compound & system & theory & result \\
\hline
one N$_{2}$ on free-standing 1L h-BN with a ring hexavacancy (6 edge atoms, one H each) & at the transition state for passing through & r²SCAN+rVV10 & distance of its centre of mass from the sheet's mid-plane 0.15 Å; lateral distance of its centre of mass from the defect's centre 0.09 Å; acute angle between the molecule's axis and the sheet's normal 30 degrees; Bader charge of the molecule -0.02 e; shortest distance from the molecule's N to the sheet's H 2.11 Å; N-N bond length in the molecule 1.099 Å \\
gaseous Sn(OAc)2 & - & PBE0-D3(BJ) & shortest Sn-O distance (centre to ligand) 2.180 Å; longest Sn-O distance (centre to ligand) 2.319 Å; intrinsic atomic orbital charge on the central Sn 1.00 e; Bader charge on the central Sn 1.40 e \\